At the DD-PBE0 + transition-state theory with r2SCAN prefactors level, H interstitial in amorphous In-Ga-Zn-O (In:Ga:Zn = 10:1:1) (model 5 (177 atoms/cell)) (remark: a learned potential made the glass; the activation energy is too high, to judge by measurements) shows an Ea from an Arrhenius fit of the defect diffusivity over 100–400 °C, charge state +1 of 1.33 eV and an Arrhenius pre-exponential of the diffusivity as log10(D0 in cm²/s), q = +1, T = 100–400 °C of -1.2.
According to HISS + transition-state theory with r2SCAN prefactors, V_O defect in amorphous In-Ga-Zn oxide, In/Ga/Zn = 1/2/1 (model 5 (171 atoms/cell)) (remark: a learned potential made the glass; not checked against measurements; corrected for the glass's own relaxation) has an Ea from an Arrhenius fit of the defect diffusivity over 100–400 °C, charge state +2 of 1.80 eV and an Arrhenius pre-exponential of the diffusivity as log10(D0 in cm²/s), q = +2, T = 100–400 °C of -0.8.
At the HSE06 (relaxed in HSE06) + transition-state theory with r2SCAN prefactors level, V_O in a-Ga-Zn-O (Ga:Zn = 2:1) (model 4 (168 atoms/cell)) (remark: a learned potential made the glass; not checked against measurements) shows an Ea from an Arrhenius fit of the defect diffusivity over 100–400 °C, charge state +2 of 1.41 eV and an Arrhenius pre-exponential of the diffusivity as log10(D0 in cm²/s), q = +2, T = 100–400 °C of -1.1.
At the HSE06 (relaxed in HSE06) + transition-state theory with r2SCAN prefactors level, an O vacancy in amorphous In-Zn oxide (In:Zn = 1:3) (153-atom sample no. 2) (remark: a learned potential made the glass; not checked against measurements) shows an Ea from an Arrhenius fit of the defect diffusivity over 100–400 °C, charge state +2 of 1.50 eV and an Arrhenius pre-exponential of the diffusivity as log10(D0 in cm²/s), q = +2, T = 100–400 °C of -0.6.